Ca4FeAl5Si6O24(OH)2 in Pm
functional: r2SCAN+U, with HSE06's ε∞
static permittivity: 13

TaVO4 in I4_1md
functional: r2SCAN+U, with HSE06's ε∞
static permittivity: 40

MgV4O9 in P4/n
functional: r2SCAN+U, with HSE06's ε∞
static permittivity: 10

hafnium(IV) oxide (HfO2) in Pnma
functional: PBE0
static permittivity: 15
expt.: HfO2 (phase not stated): static permittivity = 25 (298 K)

TlAlTe2 in I-42d
functional: HSE06+D3
static permittivity: 21

MgGaON in Pca2_1
functional: r2SCANh
static permittivity: 8

ZrNbO3N in Pca2_1
functional: hybrid DFT (HSE06)
static permittivity: 31

ilmenite-type lithium metaniobate in R-3
functional: hybrid DFT (HSE06)
static permittivity: 24
expt.: LiNbO3 (R3c): static permittivity = 28 (single crystal, along polar axis)

yttrium tungstate (Y2W3O12) in P-1
functional: r2SCAN0
static permittivity: 7

dibarium titanate (Ba2TiO4) in Fmm2
functional: DFT (r2SCAN)
static permittivity: 44

Tl2Hg4AlBr3Cl6 in P-1
functional: HSEsol
static permittivity: 12

NaScTi15O32 in Pmm2
functional: B3LYP
static permittivity: 25

Ta2V4O9 in P-3c1
functional: r2SCAN+U, with HSE06's ε∞
static permittivity: 18

Ti3NbB3O13 in R3
functional: DFT (r2SCAN)
static permittivity: 17

yttrium zirconate (Y2Zr2O7) in Fd-3m
functional: r2SCAN0
static permittivity: 34

CdZn2TeIBr3 in Imm2
functional: DFT (r2SCAN)
static permittivity: 7

GeB2As4O11 in C2
functional: hybrid DFT (HSE06)
static permittivity: 5

Cs3Hf3Ge3TaO16 in R3m
functional: r2SCANh
static permittivity: 8

CuTa3O8 in P2_1/c
functional: r2SCANh
static permittivity: 30

LuPO4 in Cmcm
functional: DFT (r2SCAN)
static permittivity: 10

Ac2Zr2TaNbO12 in P2
functional: PBE0
static permittivity: 22

SiO2 in Ama2
functional: DFT (r2SCAN)
static permittivity: 4
expt.: SiO2 (amorphous): static permittivity = 3.78 (298 K)

Ca3MgB8O16 in P2_1
functional: DFT (r2SCAN)
static permittivity: 7

CoSnTa2O8 in Cmmm
functional: r2SCAN+U, with HSE06's ε∞
static permittivity: 42

MgAl4Te7 in P1
functional: HSEsol
static permittivity: 10

metaboric acid (HBO2) in P2_1/c
functional: DFT (r2SCAN)
static permittivity: 4
expt.: static permittivity = 4.21 (II, ceramic, microwave frequency, cold sintered, 94.5% dense)

InSbSe3 in Pnma
functional: r2SCAN+rVV10
static permittivity: 29

Rb2ZrAs2 in P-4m2
functional: r2SCAN+rVV10
static permittivity: 13

Rb2As3 in Fmmm
functional: r2SCAN+rVV10
static permittivity: 8

gadolinium disilicate (Gd2Si2O7) in Fd-3m
functional: r2SCAN, with HSE06's ε∞
static permittivity: 18

magnesium ditelluride (MgTe2) in Pnnm
functional: HSEsol
static permittivity: 12

Ba7HfTi6O21 in R3
functional: DFT (r2SCAN)
static permittivity: 44